{"compound": "ZrHfO4 (010) surface", "space_group": "#11", "system": "5.4 Å film", "method": "PET-MAD-S 1.6 (machine-learned potential)", "surface energy σ [J/m²]": 1.9}
{"compound": "AlNi2Ti (110) surface", "space_group": "#225", "system": "6.3 Å film", "method": "PBE", "surface energy σ [J/m²]": 1.8}
{"compound": "IrSbTe", "space_group": "Pca21", "system": "(100) surface, 12.8 Å film", "method": "revPBE", "remark": "doubtful: it includes the strain energy of another functional's geometry", "surface energy σ [J/m²]": 0.9}
{"compound": "InAl2AsBi2 (010) surface", "space_group": "#8", "system": "4.5 Å film", "method": "r2SCAN", "surface energy σ [J/m²]": 0.4}